According to r²SCAN+rVV10, a single Mg adatom at a square-microfacet (A-type) step on the Ru(0001) surface (remark: this method missed its lab check on barriers; the slab's magnetism may be an artefact) has a hopping activation energy along the base of the step of 0.295 eV and a ΔEES for the hopping mechanism, ETS(descent) − ETS(terrace) of 0.509 eV.
At the DFT (r2SCAN) level, a suspended (101)-oriented film, 1.12 nm in thickness, of CuAl₂ (No. 140) (18 atomic planes, both surfaces ending in Al 0.34 Å above the adjacent Cu plane as cut, ordered H overlayer adsorbed on the upper surface at a coverage of 4.3 atoms nm⁻²) shows a geometry-optimised interlayer separation (layers 1 and 2 from the top) of 0.138 Å, a geometry-optimised interlayer separation (layers 2 and 3 from the top) of 0.563 Å and a geometry-optimised interlayer separation (layers 3 and 4 from the top) of 1.072 Å.
According to binary-encounter-Bethe (BEB) theory on Hartree-Fock orbitals with an ωB97M-V threshold, gaseous SiMe(NC4H8) (name: methyl(pyrrolidino)silicon) (remark: this method missed its lab check) has a peak total electron-impact ionisation cross-section of 18.3 Å².
At the DFT (r2SCAN) level, B at the Σ19 (331) symmetric tilt grain boundary about [11̄0] in fcc Cu (solute in interstitial positions, 0.9 per nm² of boundary area) shows a d_min(B-Cu) of 2.05 Å, a Bader charge on the boron solute of -0.35 e and a normal expansion relative to the clean grain boundary of 0.04 Å.
At the r²SCAN+rVV10 level, Ca/Si co-substituted AlN in the layered hexagonal phase, kept flat, with cation-site fractions of 16.7% and 16.7%, respectively (epitaxially strained to the (0001) plane of the wurtzite phase at -2% biaxial strain, single Al₃₂Ca₈Si₈N₄₈ SQS) shows a mean Bader net atomic charge on aluminum of 2.48 e, a mean Bader net atomic charge on calcium of 1.41 e, a mean Bader net atomic charge on silicon of 3.13 e and a mean Bader net atomic charge on nitrogen of -2.41 e.
At the DFT (r2SCAN) level, an O atom (of a hydroxyl; neighbours Ga at 1.87 Å (which has 4 O), Ga at 2.03 Å (5 O); H at 0.971 Å; 0.97 Å from the defect) at interstitial H (charge -1; as a hydroxyl; nearest metals Ga at 2.4 Å, Ga at 2.6 Å, Ga at 2.8 Å, Ga at 2.9 Å and Ga at 3.1 Å) in a-Ga-Zn-O (cation ratio Ga:Zn = 2:1) (remark: not checked against measurements; a learned potential made the glass; metals trap two of the electrons; without the cell's charged background, about 0.2 eV higher per unit of positive charge; with the core hole its sign may differ) shows an initial-state O 1s core-level shift (CLS) from the mean O binding energy in the defect-free film of 0.93 eV and a defect-induced initial-state shift in the O 1s binding energy of the same atom of 0.82 eV.
At the TASK level, the Ga_As defect near the Al₂O₃-on-In₀.₅Ga₀.₅As(110) interface (9.1 Å into the In₀.₅Ga₀.₅As from interface 2, the lower (110) face of In₀.₅Ga₀.₅As against Al₂O₃, site bonded to 2 Ga + 2 In) (remark: one site in one model; the same calculation in HSE06 missed its lab check) shows a (0/-1) charge transition level above the VBM of In₀.₅Ga₀.₅As of 0.34 eV and a (-1/-2) charge transition level above the VBM of In₀.₅Ga₀.₅As of 0.60 eV.
According to optB88-vdW//rev-vdW-DF2, SiH3CH3 adsorbed on Ru/Si-terminated CsCl-type RuSi(110) precovered with 8.2 CH3 per nm² (0.97 nm² surface supercell) (remark: the same calculation in rev-vdW-DF2 missed its lab check on clean surfaces; the surface itself rearranges; the layer rearranges into a higher form than its reference, and a lower one may exist) has an Ead (negative = bound) of -0.30 eV.
At the r²SCAN+rVV10//rev-vdW-DF2 level, the reaction AlH₂Cl* → AlH₂* + Cl* on Al-terminated D023-ZrAl₃(110) (remark: this method puts whole depositions too far uphill) shows a reaction energy for separately adsorbed reactants and products of 0.21 eV.
At the DFT (r2SCAN) level, C on O's site with added H near the interface of amorphous Al2O3 on β-Ga2O3(-201) (depth 0.8 Å in β-Ga₂O₃ (from interface 1)) (remark: one site in one model; the passivant doesn't stay bonded at the defect; the defect moves or rebonds away from this site; includes a wider rearrangement of the stack; an unsure charge correction; the same calculation in HSE06 missed its lab check) shows a (+7/+5) trap energy level above the β-Ga₂O₃ valence band (ET − EV) of 1.00 eV.
At the DFT (r2SCAN) level, Y diffusion in bulk fcc Ir (remark: this method missed its lab check) shows an activation energy of diffusion, Ea, with any defect formation energy included of 3.69 eV.
At the DD-PBE0 on HSE06 geometries level, Mn on Ga's site next to interstitial H in wurtzite GaN (P63mc) (charge +1, spin 2, about Cs symmetry, nucleus: Ga with 4 N at 1.93 to 1.95 Å, 3.32 Å from the atom with the most spin, mean of 2 alike) (remark: the isotropic part lacks core polarization) shows an isotropic hyperfine parameter a(⁶⁹Ga) of 18.6 MHz and a dipolar hyperfine coupling T(⁶⁹Ga) (A∥ = A_iso + 2T) of 1.29 MHz.
At the DFT-LDA level, ZrO₂:Ga (Pca2₁, 6.25% cation-site substitution, 1.56% of O sites vacant for charge balance) ((111) film biaxially strained by -1%, one Zr₃₀Ga₂O₆₃ SQS, P reversal in 32 f.u., lowest path found, path unconstrained) (remark: not checked against measurements; the polar phase is strongly distorted) shows a ferroelectric switching barrier of 20.8 meV per formula unit.
According to DFT-LDA, Ca/Zr co-substituted AlN in the layered hexagonal phase, kept flat, with cation-site fractions of 8.33% and 8.33%, respectively (epitaxially strained to the (0001) plane of the wurtzite phase at +1% biaxial strain, single Al₄₀Ca₄Zr₄N₄₈ SQS) (remark: not checked against measurements) has an a-axis length of 3.221 Å and a unit-cell dimension along the c axis of 4.439 Å.
According to PBEsol on HSE06 geometries, a boron–lithium defect pair (B_Al–Li_Al) in AlN (charge 0, spin 1, about C1 symmetry, nucleus: N with 3 Al at 1.89 to 1.90 Å and 1 Li at 2.27 Å, 3.46 Å from the atom with the most spin) has a ¹⁴N Fermi contact hyperfine constant of 6.34 MHz, an axial part b of the ¹⁴N hyperfine interaction (A∥ = a_iso + 2b) of 11.9 MHz, a ¹⁴N quadrupole coupling constant e²qQ/h of 3.58 MHz and a spin density integrated over the atom's Voronoi cell of 0.525 electrons.
According to rev-vdW-DF2, the reaction CHCHCHCHCH* → CHCHCHCH* + CH* on Al-terminated Ni2Al3(10-11) (remark: not checked against measurements) has a reaction energy for separately adsorbed reactants and products of -0.60 eV.
At the HSE06 ΔSCF on r²SCAN geometries level, an O atom (neighbours Ga at 1.78 Å (which has 4 O), Ga at 1.89 Å (4 O), Zn at 1.93 Å (4 O); 3.51 Å from the defect) at an O vacancy with one H 4.2 Å away (charge -1; as H on metal; the missing O was bonded to 2 In and 1 Zn; the metals nearest to the vacant site are In at 1.6 Å, In at 1.8 Å, Zn at 2.2 Å, Zn at 2.6 Å and In at 3.4 Å) in underdense amorphous InGaZnO₄ of density 5.24 g/cm³ (remark: not checked against measurements; a learned potential made the glass; metals trap two of the electrons, and in HSE06 such forms are almost never as stable as charge +1; without the cell's charged background, about 0.2 eV higher per unit of positive charge) shows an O 1s core-level binding energy shift relative to the O average in the defect-free film of -0.10 eV.
According to PBEsol on rescaled r²SCAN geometries, a free-standing [0001] NW (diameter 0.87 nm) of NbSi₂ (No. 180) (27-atom Nb₉Si₁₈ repeat unit) (remark: not checked against measurements; partly reconstructed from the ideal cut) has an energy ΔE above the bulk crystalline phase (T = 0 K) of 0.996 eV atom⁻¹ and an excess energy per unit nominal surface area at 0 K of 2.40 J m⁻².
At the HSE06 on r²SCAN geometries level, an In atom (with a share of the trapped electrons; neighbours O at 2.13, 2.16, 2.16 and 2.17 Å; nearest metal In at 3.06 Å; 2.77 Å from the defect) at interstitial H (charge -1; as a hydroxyl; nearest metals Ga at 2.4 Å, In at 2.8 Å, Ga at 2.9 Å, Ga at 3.1 Å and Ga at 3.4 Å) in a-In-Ga-O (cation ratio In:Ga = 1:2) (remark: such values missed their lab check, which had only other elements; a learned potential made the glass; metals trap two of the electrons, and in HSE06 such forms are almost never as stable as charge +1; the sign means little, as η is near 1) shows a ¹¹⁵In C_Q of 161 MHz and a quadrupolar asymmetry of 0.93.
According to PBE0-D3(BJ) on r²SCAN+rVV10 geometries, the reaction Sn-O + HF → Sn-F + H-O of one molecule with one Sn-O bond in amorphous ZnSnO₃ network (for cleavage of one 2.05 Å bond selected for a low transition-state energy, where the attacked Sn has 6 O neighbors and the departing O has 3 Sn neighbors, with angles of 109° and 144° to the bond at that O) (remark: not checked against measurements; a learned potential made the glass; the search is unsure in glasses with a metal; the energy may include a settling of the glass) has a relative energy ΔE of the reactant complex (free gas + empty glass = 0) of -0.13 eV.
At the r²SCAN+rVV10 level, the etch step (*NH)SiF(CH3)2 + HCl(g) → *NH2 + SiClF(CH3)2(g) (HCl breaking the last Si-N back bond) on hydroxylated α-cristobalite SiO₂(101) (4.9 OH/nm², single silanols) (1.63 nm² supercell) shows a ZPVE term in ΔEr (sep. reactants → sep. products) of 0.11 eV.
According to r²SCAN+rVV10, the band of the symmetric Si-C stretch of CH3 bonded to Si (one mode per cell) at the reacting site after the step O-H* + SiMe3(NMe2) → O-SiMe3* + HNMe2 on GaAs(110), with one OH on each top Ga and one H on each top As (1.4 nm² cell) (remark: not checked against measurements; the product may have lower forms) has an integrated IR absorption intensity per cell, polarised along the surface normal of 0.1 km/mol.
At the r²SCAN+rVV10 level, the reaction Al(CH3)2* → AlCH3* + CH3* (decomposition of an adsorbed fragment; the group's CH3 moves to a surface Ge atom that is three or more bonds from its site, and its Al atom bonds to a surface Ge atom that is two bonds from its site) at the two atoms of one dimer (Ge-Al(CH3)2 and Ge-CH3) on otherwise uncovered germanium (001) surface with 2×1 periodicity (surface cell area 2.56 nm²) (remark: not checked against measurements) shows a reaction energy to the product, at the best site found of -0.66 eV.
According to rev-vdW-DF2, the reaction Ni(CH3CH(CH2)CH3)Cl* → NiCl* + CH3CH(CH2)CH3* on Al-terminated NiAl(100) (remark: this method missed its lab check; the saddle has no imaginary mode on a rigid slab) has a barrier height from the adsorbed reactant to the transition state of 0.45 eV.
According to ωB97X-D3(BJ), the gas-phase ligand exchange PtH3F3 + SiH4 → PtH4F2 + SiH3F (remark: a species has a lower, rearranged form; a species is a high-lying triplet, not what would really form) has a r(Pt–H) for the bond formed in the first product of 1.61 Å, a Mayer bond order of the new Pt-H bond in the first product of 0.74 and a Hirshfeld charge of Pt in the first product of 0.53 e.
At the DFT (r2SCAN) level, t-phase HfO₂ (space group P42/nmc) with 6.25 cation% Mg and 6.25 cation% Mo (fully relaxed, single Hf₂₈Mg₂Mo₂O₆₄ SQS) (remark: the same calculation in r2SCAN+rVV10 missed its lab check; the tetragonal cell is distorted, and is tetragonal only on average) shows a ΔE relative to the polar Pca2_1 phase of 25.2 meV per formula unit.
At the HSE06 ΔSCF on r²SCAN+rVV10 geometries level, an O atom (in CHO; bonded to C, and to Si of the surface) of reacted HCOOH (split into OH (on Si) and CHO (on N and Si)) on bare (0001) face of beta-Si₃N₄ (coverage = 0.67/nm2) (remark: not checked against measurements; the surface is metastable, as it has a lower form; other products may be lower; less sure, as electrons probably drifted into a level that the hole pulls down) shows a ΔBE(O 1s) vs. O bonded to C in HCOOH(g) of 0.20 eV.
At the rev-vdW-DF2 level, cyclo[C(O)CCHCH₂CHCCH₂CH₂]* → CCHCH₂CHCCH₂CH₂CO* on Pt(111) (remark: not checked against measurements) shows a reaction energy for separately adsorbed reactants and products of -0.65 eV.
According to r²SCAN+rVV10//rev-vdW-DF2, the reaction AlI* + H* → Al* + HI* on Al/Cu-terminated η2-CuAl(001) (axes b < c < a) (remark: this method puts whole depositions too far uphill) has a reaction energy for separately adsorbed reactants and products of 1.70 eV.
At the r²SCAN molecular dynamics level, the recoil ejection of H from the surface of H/Si(110) at 1 ML on top Si sites, with an excess of 9.6 H per nm² (outward normal impulse on an outermost hydrogen atom bound to 1 surface silicon atom, 1.25 nm² simulation cell at 0 K) (remark: not checked against measurements) shows a residual outward Ek of escaped H (est., E_recoil = 3.933 eV) of 0.08 eV and a residual outward Ek of escaped H (est., E_recoil = 5.514 eV) of 1.73 eV.
According to r²SCAN+rVV10, Ge-doped Pbcn Hf₀.₇₅Zr₀.₂₅O₂ (3.12 cat.% Ge) (fully relaxed, single Hf₂₃Zr₈GeO₆₄ SQS) has an effective number of nearest neighbors of Ge of 5.9, a mean Ge bond length of 1.927 Å, an effective number of nearest neighbors of Hf of 5.8, a mean Hf bond length of 2.080 Å, an effective number of nearest neighbors of Zr of 5.8 and a mean Zr bond length of 2.095 Å.
At the r²SCAN on HSE06 geometries level, a platinum substitutional on gallium (Pt_Ga) in GaP (charge -2, spin 1/2, about Cs symmetry, nucleus: P with 4 Ga at 2.36 to 2.38 Å, 6.03 Å from the atom with the most spin) (remark: the isotropic part lacks core polarization) shows an isotropic hfcc a(³¹P) of 45.0 MHz and a b(³¹P) (A∥ = a + 2b) of 5.36 MHz.